Simulation summary

## β-indium(II) selenide, (0001) plane strained biaxially by -3%
PET-OMAD-S+D3(BJ) (machine-learned potential) results
wavenumber of the lowest-lying optical phonon at the Brillouin zone centre (negative if imaginary): 17.66 cm-1

## zircon-type scandium(III) phosphate, uniaxial strain ε = -0.75% along [110]
GGA-PBEsol results
average lateral strain: 0.266 %

## ordered In0.75Ga0.25P [P-43m]
PET-OMAD-S (machine-learned potential) results
mean atomic volume: 24.0 Å³/atom

## Pt6ZnSn [P4/mmm]
GGA-PBEsol results
density of states N(E) averaged over approximately E_F ± 0.2 eV: 0.736 states/eV per atom